Computed values

Cu2CrGeSe4 (space group I-42m) by DFT (PBEsol) -> net magnetic moment μ 0.48 Bohr magnetons per atom
Fe2PtAu3Ir2 (space group Pmmm), +0.8% biaxial strain in the (010) plane by r2SCAN meta-GGA -> net magnetic moment μ 1.13 Bohr magnetons per atom
Sr3RuO6 (space group C2/m), -1% uniaxial strain along [100] by r2SCAN meta-GGA -> a 9.909 Å, b-axis length 5.878 Å, cell length c 5.990 Å, ρ 5.216 g/cm^3, average nearest-neighbor distance 2.089 Å, distance from strontium to the closest atom in its first coordination shell 2.402 Å
Ca2FeBiO6 (space group C2/m) by PET-OMat-S (machine-learned potential) (remark: not the ground state) -> lowest zone-center optical phonon frequency (negative if imaginary) -45.47 1/cm